* Ru/Co3/Rh1/Ag2: DFT-PBEsol elastic energy Eel of the magnetic film plus cap 2.22 J/m2
* Cu/Co1/Ni3/Co1/Rh1/Zn1 (ε = +2%): DFT-PBEsol elastic energy Eel of the magnetic film plus cap 1.18 J/m2